Simulation summary

Calculations on BiLi6Sb in C2/m with PBEsol+D3(BJ) (remark: doubtful: it includes the strain energy of another functional's geometry) yield an energy relative to the composition-weighted average of Li3Bi and Li3Sb in their P63/mmc forms of 0.823 meV/atom.